Mg4Hg2STe5 [P3m1, #156], at 3 GPa
functional: DFT (r2SCAN)
density of states within about 0.4 eV of the Fermi level: 0.234 states/eV per atom

TiNb3Ga4 [Pmm2], +3% biaxial strain in the (001) plane
functional: DFT (r2SCAN)
lattice constant a: 3.634 Å
lattice constant b: 3.859 Å
lattice constant c: 9.739 Å
density: 7.362 g/cm³
mean distance to the nearest neighbour: 2.567 Å
shortest distance from Nb to its first shell of neighbours: 2.632 Å